Relaxed structures from a DFT study of gaseous Ti(C5Me5)H3; name: trihydrido(pentamethylcyclopentadienyl)titanium

They can include metastable forms and fragments. An ion may have rearranged or come apart. Learned potentials proposed many of the starting structures.

The neutral form of Ti(C5Me5)H3 (10 C, 18 H and 1 Ti atoms, singlet), relaxed in ωB97X-D3(BJ):
29
pbc="F F F"
Ti -1.224 0.919 0.625
C 1.279 -0.364 2.373
C 0.709 -0.285 0.986
C -0.248 -1.164 0.404
C -0.81 -2.419 1.007
C -0.552 -0.676 -0.903
C -1.491 -1.337 -1.87
C 0.22 0.5 -1.121
C 0.194 1.386 -2.333
C 1.008 0.74 0.042
C 2.048 1.812 0.198
H 1.238 0.616 2.874
H 2.335 -0.679 2.345
H 0.725 -1.081 2.994
H -1.875 -2.539 0.763
H -0.721 -2.415 2.101
H -0.276 -3.303 0.621
H -2.397 -1.702 -1.364
H -1.811 -0.643 -2.658
H -1.004 -2.203 -2.349
H 1.133 1.296 -2.904
H 0.081 2.444 -2.047
H -0.638 1.13 -3.001
H 3.023 1.453 -0.174
H 1.782 2.716 -0.367
H 2.172 2.101 1.251
H -0.566 2.434 1.081
H -1.895 0.123 1.99
H -2.442 1.139 -0.566

The cation of Ti(C5Me5)H3 (10 C, 18 H and 1 Ti atoms, charge +1, doublet), relaxed in ωB97X-D3(BJ):
29
pbc="F F F"
Ti 1.914 0.335 0.287
C -0.517 -2.228 -1.327
C 0.306 -1.123 -0.645
C 0.037 -0.932 0.832
C 0.143 -2.054 1.816
C -0.392 0.361 1.048
C -0.848 0.969 2.335
C -0.333 1.105 -0.219
C -0.713 2.545 -0.34
C 0.127 0.267 -1.214
C 0.332 0.568 -2.665
H -1.587 -1.993 -1.234
H -0.323 -3.201 -0.854
H -0.258 -2.3 -2.392
H -0.751 -2.697 1.751
H 1.017 -2.691 1.609
H 0.223 -1.682 2.845
H -0.64 0.315 3.19
H -0.36 1.938 2.511
H -1.935 1.147 2.291
H -1.799 2.654 -0.186
H -0.208 3.153 0.425
H -0.462 2.951 -1.327
H 1.213 0.043 -3.065
H -0.543 0.231 -3.246
H 0.464 1.644 -2.839
H 2.321 1.757 -0.554
H 2.187 0.377 1.965
H 1.385 -1.459 -0.796

The anion of Ti(C5Me5)H3 (10 C, 18 H and 1 Ti atoms, charge -1, doublet), relaxed in ωB97X-D3(BJ):
29
pbc="F F F"
Ti -1.301 0.845 0.695
C 1.358 -0.373 2.336
C 0.751 -0.283 0.963
C -0.198 -1.183 0.396
C -0.732 -2.441 1.025
C -0.526 -0.691 -0.902
C -1.511 -1.317 -1.851
C 0.252 0.482 -1.148
C 0.247 1.301 -2.407
C 1.035 0.733 0.001
C 2.016 1.857 0.178
H 1.382 0.618 2.815
H 2.391 -0.766 2.303
H 0.77 -1.036 2.988
H -1.762 -2.644 0.697
H -0.759 -2.362 2.121
H -0.114 -3.32 0.762
H -2.363 -1.757 -1.309
H -1.923 -0.564 -2.538
H -1.048 -2.12 -2.455
H 1.032 0.969 -3.113
H 0.419 2.365 -2.187
H -0.725 1.234 -2.917
H 3.015 1.589 -0.216
H 1.68 2.765 -0.343
H 2.125 2.118 1.241
H -0.599 2.167 1.693
H -2.633 0.268 1.813
H -2.28 1.543 -0.643

The neutral form of Ti(C5Me5)H2 (10 C, 17 H and 1 Ti atoms, doublet), relaxed in ωB97X-D3(BJ):
28
pbc="F F F"
Ti -1.696 -0.244 0.263
C 0.255 -1.841 -2.001
C 0.247 -0.803 -0.915
C 0.495 -1.038 0.468
C 0.811 -2.367 1.095
C 0.39 0.206 1.155
C 0.606 0.435 2.626
C 0.084 1.215 0.191
C -0.044 2.687 0.464
C -0.012 0.587 -1.088
C -0.295 1.287 -2.389
H 1.259 -1.928 -2.451
H -0.448 -1.588 -2.808
H -0.029 -2.829 -1.612
H 0.364 -3.193 0.526
H 1.901 -2.53 1.135
H 0.429 -2.43 2.124
H 1.648 0.736 2.828
H -0.048 1.231 3.011
H 0.408 -0.476 3.21
H -0.732 3.17 -0.243
H 0.939 3.183 0.373
H -0.426 2.877 1.476
H -0.727 0.601 -3.132
H -0.998 2.122 -2.253
H 0.632 1.701 -2.822
H -2.279 -1.91 0.098
H -2.733 1.138 0.672

The cation of Ti(C5Me5)H2 (10 C, 17 H and 1 Ti atoms, charge +1, singlet), relaxed in ωB97X-D3(BJ):
28
pbc="F F F"
Ti -1.584 -0.028 -0.595
C -0.536 -1.165 2.325
C -0.095 -0.509 1.053
C -0.067 0.901 0.824
C -0.277 1.976 1.847
C 0.335 1.103 -0.533
C 0.406 2.447 -1.204
C 0.576 -0.176 -1.124
C 0.965 -0.462 -2.547
C 0.328 -1.179 -0.135
C 0.591 -2.647 -0.297
H 0.291 -1.161 3.054
H -0.835 -2.209 2.161
H -1.38 -0.627 2.781
H -0.957 1.65 2.644
H 0.692 2.228 2.309
H -0.685 2.892 1.4
H 1.201 3.054 -0.742
H 0.632 2.366 -2.275
H -0.532 3.016 -1.084
H 0.335 -1.248 -2.995
H 2.003 -0.832 -2.584
H 0.913 0.432 -3.182
H -0.033 -3.249 0.376
H 0.407 -2.982 -1.326
H 1.647 -2.852 -0.058
H -1.948 -1.66 -0.608
H -2.396 0.923 0.514

The anion of Ti(C5Me5)H2 (10 C, 17 H and 1 Ti atoms, charge -1, triplet), relaxed in ωB97X-D3(BJ):
28
pbc="F F F"
Ti -1.721 -0.348 0.305
C -0.208 2.723 -0.009
C 0.051 1.242 -0.033
C 0.008 0.405 -1.184
C -0.262 0.855 -2.594
C 0.305 -0.924 -0.764
C 0.412 -2.14 -1.643
C 0.535 -0.904 0.647
C 0.938 -2.091 1.48
C 0.376 0.44 1.098
C 0.575 0.941 2.503
H 0.728 3.304 -0.119
H -0.689 3.026 0.933
H -0.888 3.023 -0.821
H -0.961 1.705 -2.616
H 0.663 1.172 -3.112
H -0.713 0.048 -3.193
H 1.462 -2.362 -1.914
H -0.005 -3.027 -1.142
H -0.151 -2.008 -2.58
H 0.683 -1.941 2.54
H 2.027 -2.284 1.425
H 0.416 -3.001 1.149
H -0.102 1.781 2.726
H 0.368 0.153 3.243
H 1.611 1.292 2.677
H -2.473 -2.083 0.318
H -2.989 1.003 0.681
